Calculated properties

Within r2SCAN meta-GGA, interstitial W in monoclinic HfO2 [P21/c] (in its lowest form at each charge) (remark: the spin is unsure; not checked against measurements) is found to have a charge-state transition level (+/0) referenced to the VBM of 3.62 eV, a d(E_T − E_V)/dp, +1/0 level of -27 meV/GPa and a d(E_C − E_T)/dp, +1/0 level of 32 meV/GPa. Within DD-PBE0 on HSE06 geometries, oxygen on a lattice site adjacent to aluminum on a lattice site in diamond (carbon) (charge -2, spin 1/2, about C1 symmetry, nucleus: C with 4 C at 1.53 to 1.55 Å, 2.31 Å from the atom with the most spin) is found to have an isotropic ¹³C hyperfine coupling constant of 56.7 MHz, a dipolar ¹³C hyperfine coupling constant T (A∥ = a_iso + 2T) of 4.73 MHz and a spin-up minus spin-down electron count in the atom's Voronoi cell of 0.045 electrons. Within r²SCAN with semicore states, a Zn atom (bonded to 4 O at 1.92 to 2.01 Å) in a-Ga-Zn-O (cation ratio Ga:Zn = 1:5) (defect-free, melt-quenched sample 5) (remark: such values missed their lab check; a learned potential made the glass) is found to have a zinc-67 quadrupolar coupling C_Q of 12.4 MHz. Within TASK, Nb3B4 [Immm, no. 71] (remark: not checked against measurements) is found to have a ballistic-limit conductance per cross-sectional area, current crossing the (111) plane of 0.725 ×10¹⁵ S/m² and an orientation-averaged ballistic conductance per unit area of 0.710 ×10¹⁵ S/m². An aluminum-site vacancy adjacent to silicon replacing aluminum in wurtzite aluminum nitride (charge +1, spin 3/2, about C1 symmetry, nucleus: N with 3 Al at 1.87 to 1.89 Å, 3.52 Å from the atom with the most spin, mean of 2 alike) was studied in HSE06 hybrid DFT (remark: the ground state is unsure), where its integrated p spin density inside the atomic PAW sphere equals 0.515 electrons. Mg on Ga's site next to Mn on Ga's site in wurtzite GaN [P63mc] (charge -1, spin 2, about Cs symmetry, nucleus: Ga with 4 N at 1.92 to 1.95 Å, 3.21 Å from the atom with the most spin, mean of 2 alike) was studied in PBEsol on HSE06 geometries (remark: the isotropic part lacks core polarization), where its ⁶⁹Ga isotropic hyperfine coupling equals 17.6 MHz and its dipolar hyperfine coupling T(⁶⁹Ga) (A∥ = A_iso + 2T) equals 1.01 MHz. An O atom (in Cl2MoO; bonded to Mo) of the adsorbed product of the step MoO2Cl2 → MoOCl2* + O* on clean (111) surface of copper (θ = 1.14 nm⁻²) was studied in r²SCAN on r²SCAN+rVV10 geometries (remark: not fully relaxed in its magnetic state; the product may have lower forms), where its atoms-in-molecules (AIM) charge on O in the ground state equals -0.76 e, its Bader charge of O with the core hole (hole charge included) equals -0.57 e and its gain in QTAIM electron population of the adsorbate due to the core hole (exaggerates the charge transfer) equals 0.94. Within RPBE, Rh transport along the (10-11)/[1-210] symmetric tilt grain boundary in hexagonal close-packed Ru (remark: the same calculation in r2SCAN missed its lab check) is found to have a solute segregation energy from the preferred site in bulk ruthenium (negative for binding) of -0.03 eV.